First-principles data

Formula & Symmetry & System & Theory & Remark & Result \\
\hline
orthorhombic O8SnTi3 & Immm & substitutional Pb on the Ti site (Pb(Ti)) & the study of a defect (r²SCAN, against HSE06's band edges) & - & defect formation energy (DFE) with EF at the center of the band gap, under defect-favoring growth conditions 1.32 eV; ΔHf of the defect at EF = E_VBM + Eg/2 on its energetically preferred site, in its most favorable growth limit 1.32 eV \\
tetragonal N4TaTi4 (001) surface & I4/m & - & learned potential, on a structure that it relaxed and DFT didn't & - & ΔE_H* (MLFF energy and relaxation, not DFT-relaxed) -0.52 eV; ΔE_N* (MLFF energy and relaxation, not DFT-relaxed) -2.93 eV; E_ads of N2 (MLIP energy and geometry, no DFT relaxation) -1.20 eV \\
rhombohedral ordered ZnTe0.25Se0.75 & R3m & - & r²SCAN with spin-orbit coupling & - & VBM spin splitting (r2SCAN) 0.000 meV; VBM k-linear spin-splitting strength (r2SCAN+SOC) 0.00 eV Å; Rashba contribution to the spin texture at the valence band edge (r2SCAN) 0.00 %; spin splitting at the bottom of the conduction band with the r2SCAN meta-GGA 0.000 meV; CBM k-linear spin-splitting strength (r2SCAN+SOC) 0.08 eV Å \\
Ca3Ta2O8 & I41/a & - & r2SCAN meta-GGA & - & bulk modulus 130 GPa \\
rhombohedral Bi2S4Sn & R-3m & - & r2SCAN meta-GGA & - & formation energy per atom -0.40 eV atom⁻¹ \\
monoclinic NaO5SiTa (10-1) surface & C2/c & - & r2SCAN meta-GGA & - & surface energy γ 1.16 J/m2 \\
Al2SnO5 & Cmcm & - & a calculation of effective masses (r²SCAN on HSE06's structure, without spin-orbit coupling) & - & splitting between the top two valence bands at the VBM 0.26 eV \\
orthorhombic Cd2GeP4 & Pnma & - & r2SCAN meta-GGA & - & mass density 4.56 g/cm³; energy above the convex hull of competing phases 31 meV atom⁻¹; cohesive energy Ec 2.95 eV atom⁻¹ \\
La4SiTe3 & I4/mmm & - & r²SCAN+rVV10 & 83% if the elements aren't told apart & percentage area of the main crystallographic form in the equilibrium habit 55 % \\
orthorhombic InPdSr & Pnma & - & DFT (PBEsol) & - & bulk modulus 61 GPa \\
orthorhombic Ba2In2O5 & Ima2 & - & r²SCAN+rVV10 & - & mass density 6.40 g/cm³; energy above the convex hull of competing phases 9 meV atom⁻¹; cohesive energy Ec 5.02 eV atom⁻¹ \\
triclinic Na4O4Pb (101) surface & P-1 & - & r²SCAN+rVV10 & - & surface energy γ 0.59 J/m2 \\